DFT results

crystal & space group & system & method & remark & work function [eV] \\
\hline
Fe-Ir-Ni compound FeIr2Ni8 & C2/m & (110) surface plane, 3.4 Å film & HSE06 hybrid DFT & doubtful & 4.43 \\
Zr5Ru4Cu & P4/mmm & (110) surface, 6.8 Å film & HSE06 hybrid DFT & - & 4.20 \\
LaPdAuGe2 & - & (100) film, about 9 Å thick (on the ordered crystal's own axes) & DFT (PBEsol) & - & 4.10 \\
Nb-Pt-Pd compound NbPt2Pd6 & C2/m & (001) surface plane, 17.7 Å film & DFT (PBEsol) & - & 5.07 \\
Ru-Al compound RuAl8 & - & (100)-oriented film, about 13 Å thick ({110} on the underlying cubic axes), with Ti for the outermost Al & HSE06 hybrid DFT & doubtful & 3.59 \\
Hf2NiZnN & P4/nmm & (100) surface, 6.8 Å film & DFT (PBEsol) & - & 3.84 \\
Ba-Pb compound BaPb3 & R-3m & (0001) surface plane, 22.9 Å film & DFT-LDA & - & 3.37 \\
W3MoS4Te4 & - & substitutional I on the S site (site 2 of 2) in a sheet, 1 in 12 & BEEF-vdW & doubtful & 4.17 \\